## NiPtO2 (R-3m)
r2SCAN+U results
cell volume per atom: 10.8 Å³/atom